Simulation summary

formula  space group  theory  result
Mn2LuO6  P-31m  DFT (PBEsol)  lowest optical phonon at the zone centre (negative if imaginary) 144.1 cm⁻¹
PH2F3  Cmcm  HSE06+D3  lowest optical phonon at the zone centre (negative if imaginary) -27.49 cm⁻¹
Cs3Fr3H2Cl4  C2/m  DFT (PBEsol)  elastic Debye temperature 118.1 K
TaNa3S4  I-42m  SevenNet-0 (machine-learned potential)  bulk modulus 22 GPa